Simulation summary

Compound & Space group & System & Method & Remark & Result \\
\hline
gas-phase reaction HfCl4(thf) → HfCl4 + THF & - & thf: tetrahydrofuran & a collision-limit estimate on ωB97M-V//PBE0-D3(BJ) & not checked against measurements & log10 of an upper bound on the high-pressure rate constant in s⁻¹ at 200 °C 7.8; log10 of an upper bound on the high-pressure rate constant in s⁻¹ at 300 °C 9.5; log10 of an upper bound on the high-pressure rate constant in s⁻¹ at 400 °C 10.8 \\
reaction Hf(N(CH3)2)2(NH)* → Hf(N(CH3)2)(NH)* + N(CH3)2* on Hf/N-terminated HfN(100) & - & - & harmonic transition-state theory on optB88-vdW//rev-vdW-DF2 & the same calculation in rev-vdW-DF2 missed its lab check on barriers; the program warned about an electronic state & log10 k$_{f}$(200 °C) in s⁻¹ -1.6; log10 k$_{f}$(300 °C) in s⁻¹ 1.0; log10 k$_{f}$(400 °C) in s⁻¹ 2.8; log₁₀(k_−1/s⁻¹), reverse step, per site with θ = 1 for each reacting adsorbate, T = 300 °C 2.7 \\
NO* on Al/Rh-terminated RhAl(110) & - & - & RPBE//rev-vdW-DF2 & the same calculation in rev-vdW-DF2 missed its lab check on binding energies & harmonic-oscillator adsorption free energy at 10 Pa, 200 °C 0.05 eV; harmonic-oscillator adsorption free energy at 10 Pa, 300 °C 0.29 eV; harmonic-oscillator adsorption free energy at 10 Pa, 400 °C 0.53 eV \\
α-quartz SiO$_{2}$ & P3$_{2}$21 & Sb incorporated on the Si sublattice, net spin moment: 1 μB for charge 0, 0 μB for charge -1, metastable defect configuration for charge 0 & DD-r²SCAN & such values missed their lab check & energy released on relaxing charge state 0 from the equilibrium geometry of charge state -1 to its own 1.49 eV; S (q = 0, from the q = -1 geometry) 54; accepting-mode phonon energy ħΩ for charge state 0, along the 0/-1 configuration coordinate 23 meV; energy released on relaxing charge state -1 from the equilibrium geometry of charge state 0 to its own 1.70 eV; S (q = -1, from the q = 0 geometry) 51; accepting-mode phonon energy ħΩ for charge state -1, along the 0/-1 configuration coordinate 28 meV \\
W(110) (clean surface) & - & reaction HfCp(OMe)3 → C8H13HfO3* + H* (by C-H scission; HfCp(OMe)3 = (cyclopentadienyl)trimethoxohafnium) at a full inhibitor layer of acetic acid (bound by AcOH → C2H3O2* + ½ H2; 7.4 per nm²), less one molecule per cell,, 1.48 nm² periodic slab, gas held at 10 Pa & transition-state theory on rev-vdW-DF2//r²SCAN+rVV10 & not checked against measurements; other bonds change too; with estimated vibrations & log10 of the reverse rate constant in s⁻¹ at 250 °C -3.8 \\
4H-SiC & P63mc & S on Si's site, on the quasi-cubic site of Si, net spin 1 μB at charge -1 and 0 μB at charge -2 & DD-r²SCAN & such barriers missed their lab check, and real ones can be far lower & height of the crossing point above the initial-state minimum in the configuration coordinate diagram, electron capture at q = -1 0.01 eV; Marcus barrier height for electron trapping at the defect with charge -1 0.01 eV \\
XeF$_{2}$ on O-precovered Mo(110) (half monolayer, threefold hollows, 2×1 periodicity) & - & coverage 0.89 per nm², reacted: split into Xe (unbound) and 2 × F (on Mo), 2 Xe-F bonds opened & r²SCAN+rVV10 & not checked against measurements & reactive adsorption energy from the gas (negative if exothermic) -7.01 eV \\
single Cu adatom on Co(0001) with 0.25 ML Zn substituted into the top layer & - & - & transition-state theory on r²SCAN+rVV10 with RPBE's prefactor & not checked against measurements; the added element's arrangement is assumed & surface-diffusion hop rate per path, lowest-barrier direction, 25 °C 1.1e+06 s⁻¹; surface-diffusion hop rate per path, lowest-barrier direction, 100 °C 2e+07 s⁻¹; surface-diffusion hop rate per path, lowest-barrier direction, 250 °C 5.2e+08 s⁻¹; surface-diffusion hop rate per path, lowest-barrier direction, 400 °C 3.2e+09 s⁻¹ \\
amorphous InGaZnO4 of low density (5.24 g/cm³) & - & O atom (bonded to 1 In, 1 Ga and 1 Zn at 1.79 to 2.06 Å), defect-free, quenched sample 5 & HSE06 on r²SCAN geometries & such values missed their lab check; a learned potential made the glass; the sign means little, as η is near 1 & ¹⁷O C_Q -4.23 MHz \\
process IrH(PF$_{3}$)$_{4}$(gas) + 1/6 CH$_{3}$CH(CH$_{3}$)OH(gas) → Ir(solid) + 4 PF$_{3}$(gas) + 1/2 CH$_{4}$(gas) + 1/6 H$_{2}$O(gas) & - & - & ωB97M-V with measured sublimation enthalpies & this method missed its lab check & reaction enthalpy at 298 K 2.03 eV \\
amorphous In-Ga-Zn oxide (In:Ga:Zn = 1:1:2) & - & Zn atom (bonded to 5 O; 3.03 Å from the defect) at interstitial H (charge +1; as a hydroxyl; nearest metals Ga at 2.5 Å, Zn at 2.6 Å, Zn at 2.6 Å, Ga at 2.7 Å and In at 2.7 Å) & LAK on r²SCAN geometries & such values missed their lab check; a learned potential made the glass & QCC C_Q for Zn-67 -33.9 MHz \\
N occupying the oxygen site in amorphous 1:2:1 In-Ga-Zn oxide & - & where the host O had bonds of 1.85 Å to Ga, 1.94 Å to Zn and 2.27 Å to In & DFT-HSE06 & a learned potential made the glass; not checked against measurements, and a related check on crystals missed; a single hole may be bound too weakly; one site in one model & effective two-electron correlation energy (U_eff) 0.95 eV \\
AlN & - & vacancy on the N sublattice, charge +2, spin 1/2, about C3v symmetry, nucleus: Al with 4 N at 1.88 to 1.89 Å, 3.14 Å from the atom with the most spin & r²SCAN on HSE06 geometries & - & ²⁷Al quadrupolar coupling constant -0.64 MHz; Voronoi spin population of the atom 0.003 electrons \\
Pd ad-cluster of 3 atoms on Cu(111) & - & lowest total energy among the structures sampled, no cluster-surface reaction & r²SCAN+rVV10 & this method missed its lab check & E$_{b}$/n relative to isolated adatoms (positive = attractive) 0.30 eV; ΔE for detaching one adatom to infinite separation on the surface 0.55 eV; binding energy per atom relative to free atoms (positive = bound) 3.85 eV \\
GaN with 16.7% cation-site La doping in the layered-hexagonal (h-BN-type) phase, layers held planar & - & epitaxially strained to the (0001) plane of the wurtzite phase at -2% biaxial strain, single Ga$_{40}$La$_{8}$N$_{48}$ SQS & HSE06 on r²SCAN+rVV10 geometries & not checked against measurements & energy referenced to the wurtzite film 458.5 meV per formula unit \\
P_Al substitution at the Σ3 (111)[1$\bar{1}$0] STGB in CsCl-type NiAl & - & solute concentration per unit boundary area: 1.76 nm⁻² & DFT-r2SCAN & not checked against measurements & segregation energy relative to the equivalent site in bulk NiAl (negative if bound), most stable site -0.61 eV \\